First-principles data

[r²SCAN+rVV10] polar Pca2₁ HfO2 containing Y on 6.25% of cation sites together with compensating O-site vacancies on 1.56% of O sites, (111) film at -2% biaxial strain, one quasi-random Hf30Y2O63 cell, uniform polarization reversal through the tetragonal structure (remark: not checked against measurements): switching barrier = 57.2 meV per formula unit, energy of the reversed state relative to the start, with the dopants left in place = 20.8 meV per formula unit, spontaneous polarization (half the charge switched along c) = 52.2 μC/cm², spontaneous polarization (normal to the film) = 31.1 μC/cm²